{"formula": "monoclinic Pb₃Si₃Sn₂", "sg": "#6", "case": "at 3 gigapascals", "xc": "DFT-PBE", "longest Pb bond length in the first coordination shell [Å]": 3.092, "volumetric strain [%]": -6.636}
{"formula": "orthorhombic CdPb₃Te₄", "sg": "#74", "xc": "DFT-r2SCAN", "longest Pb bond length in the first coordination shell [Å]": 3.402}
{"formula": "PbO", "sg": "Pmn21", "case": "+0.8% biaxial strain in the (010) plane", "xc": "rev-vdW-DF2", "longest Pb bond length in the first coordination shell [Å]": 2.399, "out-of-plane strain normal to (010) [%]": -0.598}
{"formula": "BaPbTi2O6", "sg": "Pmm2", "xc": "DFT-PBEsol", "longest Pb bond length in the first coordination shell [Å]": 2.800}
{"formula": "monoclinic silver plumbite", "sg": "#15", "case": "biaxial ε∥ = +1.5%, (001) plane", "xc": "DFT-PBE", "longest Pb bond length in the first coordination shell [Å]": 2.488, "out-of-plane strain normal to (001) [%]": -1.375}
{"formula": "orthorhombic O₃PbPd₂", "sg": "#65", "case": "at 12 gigapascals", "xc": "DFT-r2SCAN", "longest Pb bond length in the first coordination shell [Å]": 2.576, "volumetric strain [%]": -12.18}
{"formula": "orthorhombic In₃Li₂PbSn₂", "sg": "#47", "case": "biaxial ε∥ = +1.5%, (001) plane", "xc": "DFT-PBE", "longest Pb bond length in the first coordination shell [Å]": 3.336, "out-of-plane strain normal to (001) [%]": -2.733}
{"formula": "monoclinic O₆Pb₂SnTi", "sg": "#14", "case": "biaxial ε∥ = +1.5%, (001) plane", "xc": "DFT-PBEsol", "longest Pb bond length in the first coordination shell [Å]": 2.859, "out-of-plane strain normal to (001) [%]": -1.256}
{"formula": "Pb2Si", "sg": "Imm2", "case": "+1.5% uniaxial strain along [100]", "xc": "DFT-r2SCAN", "longest Pb bond length in the first coordination shell [Å]": 2.997, "average strain perpendicular to the loading direction [%]": -0.437}
{"formula": "orthorhombic BaO₆PbSn₂", "sg": "#38", "case": "biaxial ε∥ = -3%, (100) plane", "xc": "DFT-r2SCAN", "longest Pb bond length in the first coordination shell [Å]": 2.465, "out-of-plane strain normal to (100) [%]": 2.043}
{"formula": "alpha-lead(II) fluoride", "sg": "#62", "case": "biaxial ε∥ = +0.5%, (010) plane", "xc": "DFT-PBEsol", "longest Pb bond length in the first coordination shell [Å]": 2.615, "out-of-plane strain normal to (010) [%]": -0.404}
{"formula": "orthorhombic strontium orthoplumbate", "sg": "#55", "case": "-1.5% strain applied along the [100] axis", "xc": "DFT-PBEsol", "longest Pb bond length in the first coordination shell [Å]": 2.291, "average strain perpendicular to the loading direction [%]": 0.468}